First-principles data

FeGe2 (No. 69), (110)-plane biaxial strain: +2%, cell clamped out of plane / PBE / net moment: 0.00 μB per atom
Bi2CrIrO6 (P4mm) / PBE / net moment: 0.29 μB per atom